r²SCAN predicts that decohesion at a (001) layer of rhenium atoms substituting for molybdenum in molybdenum silicide (MoSi$_{2}$) (I4/mmm, No. 139) (C11b structure, 2.44 Re per nm² or 1 per 4 primitive cells of the plane, charge-neutral cell, cleaved between atomic planes 1.33 Å apart, Si-terminated on both sides) (remark: not checked against measurements) has a change in the work of rigid separation from the pure host value, per rhenium atom of -0.17 eV, a σ$_{max}$ of the rigid traction–separation curve of 36.1 GPa and a relative change in peak traction with respect to the pure crystal of 2.2 %.